At the r2SCAN with HSE06 band edges level, O-site C in orthorhombic MgTe2O5 (Pbcn) (4c site (0, 0.44, 0.25), most favorable growth conditions for this defect) (remark: further charges may be stable) shows a formation energy with Fermi level at valence band top (charge -2) of 8.57 eV.

According to r²SCAN, the (110) face of monoclinic Mg13Co (C2/m) (top layer Mg, then Mg, Mg and 2 Mg) has a surface energy of 0.74 J/m2.

According to r2SCAN+rVV10 with HSE06 band edges, Mg vacancy in MgTe (F-43m) (in the growth that favours it most) has a formation energy with Fermi level at valence band top (charge +2) of 1.07 eV, a formation energy with Fermi level at valence band top (charge -1) of 2.98 eV and a formation energy with Fermi level at valence band top (charge -2) of 4.79 eV.

According to r²SCAN, the (101) face of orthorhombic YPdSn (Pnma) (top layer Y, then YPdSn) has an outer atoms move out from slab middle (Y) of -0.20 Å.

At the HSE06 level, the (210) face of orthorhombic Gd2GeO5 (Pnma) (top layer 3 O, then 2 O, from the bulk band edges) shows an ionization energy of 7.04 eV.

At the r2SCAN+rVV10 level, hexagonal VSe2 (P-6m2) shows a calculated layer band gap of 0.65 eV.

At the r²SCAN level, the (210) face of tetragonal Ru4Al3B2 (P4/mmm) (top layer Al, then Ru) shows a work function of 4.02 eV.

At the r2SCAN+U level, the (10-11) face of rhombohedral MnPtF6 (R-3) (top layer half a layer of Mn, then F) shows a surface energy of 0.76 J/m2.

According to r2SCAN with HSE06 band edges, S-site N in orthorhombic CuInHfS4 (Imma) (Wyckoff site 8h, x = 0, y = 0.01, z = 0.25, growth conditions giving the lowest defect formation energy) has a formation energy with Fermi level at valence band top (charge +1) of 2.04 eV and a formation energy with Fermi level at valence band top (charge -1) of 2.32 eV.

At the r2SCAN with HSE06 band edges level, a Mg-on-Ag antisite defect in alpha-MgAgSb (4a site, fractional coordinates 0, 0, 0.25, growth limit where the defect forms most readily) (remark: further charges may be stable) shows a formation energy with Fermi level at valence band top (charge +1) of 0.26 eV and a formation energy with Fermi level at valence band top (charge 0) of 0.55 eV.

According to HSE06, the (101) surface of Zn2SnGeP4 (I-4) (ending in half a plane of P over Zn, from the bulk band edges) has an electron affinity of 3.23 eV.

According to r2SCAN+rVV10, the (100) face of rock-salt LaAs (top layer LaAs, then LaAs) has an outer atoms move out from slab middle (La) of -0.08 Å and an outer atoms move out from slab middle (As) of -0.03 Å.

According to HSE06, rhombohedral CaAgTeBr (R-3m) has a calculated layer band gap of 2.73 eV.

At the r2SCAN with HSE06 band edges level, Li on Cd's site in CdBe2Se3 (Fdd2) (remark: further charges may be stable) shows a transition level above valence band (0/-1) of 0.32 eV and a transition level below conduction band (0/-1) of 3.02 eV.

According to r2SCAN+rVV10 with HSE06 band edges, a Se interstitial in monoclinic ordered Mg0.5Zn0.5Se (Cm) has a zero phonon line (hole capture at charge -2) of 2.65 eV, a relaxation energy (hole capture at charge -2) of 1.02 eV, an emission peak if radiative (hole capture at charge -2) of 1.63 eV and an emission width at 300 K (hole capture at charge -2) of 0.55 eV.

According to r2SCAN with HSE06 band edges, an Al-on-Nb antisite defect in monoclinic AlNbO4 has an emission width at 300 K (hole capture at charge -2) of 0.67 eV.

According to r²SCAN, the (100) face of L12 LiAl3 (top layer half a layer of LiAl, then 2 Al) has an outer atoms move out from slab middle (Li) of 0.06 Å and an outer atoms move out from slab middle (Al) of -0.19 Å.

At the r²SCAN level, the (21-34) face of rhombohedral La3BiO6 (R-3) (top layer LaO2, then La) shows an empty surface states below conduction bottom of 0.65 eV and a tensile surface stress averaged over directions of -0.1 N/m.

At the r²SCAN level, Al on Mg's site next to Ti on Mg's site in MgO (Fm-3m) shows a lowest energy found relative to the nearest pair (charge +3, 4.21 Å apart) of -0.10 eV.

According to r2SCAN+rVV10 with HSE06 band edges, Se-site F in trigonal MoSeS (P-3m1) (defect formation energy minimized over growth conditions) has a formation energy with Fermi level in mid gap of 1.35 eV.

At the HSE06 level, a S-on-Zn antisite defect in wurtzite ZnS shows a zero phonon line (hole capture at charge -1) of 2.00 eV, a relaxation energy (hole capture at charge -1) of 0.91 eV, a mean phonon energy (hole capture at charge -1) of 23 meV, a lower bound on the Huang Rhys factor (hole capture at charge -1) of 40.2, a classical barrier to nonradiative capture (hole capture at charge -1) of 0.33 eV and an emission peak if radiative (hole capture at charge -1) of 1.09 eV.

According to DD-RSH-CAM, Ba-site Ru in tetragonal BaTiO3 (remark: further charges may be stable; By its imaginary polar vibration the perfect crystal would distort at 0 K, and these numbers are for the undistorted form) has a transition level above valence band (0/-1) of 3.53 eV, a transition level below conduction band (0/-1) of 0.81 eV, a transition level above valence band (-1/-2) of 4.17 eV and a transition level below conduction band (-1/-2) of 0.17 eV.

According to r²SCAN, the (111) face of cubic Cr3Ir (Pm-3n) (top layer half a layer of Ir, then 3 Cr) has a tensile surface stress averaged over directions of 0.0 N/m.

According to r2SCAN+rVV10 with HSE06 band edges, Ac-site Mg in monoclinic Rb3Ac2BiS6 (C2/m) (defect formation energy minimized over growth conditions) (remark: further charges may be stable) has a formation energy with Fermi level at valence band top (charge +1) of 0.43 eV and a formation energy with Fermi level at valence band top (charge -1) of 2.15 eV.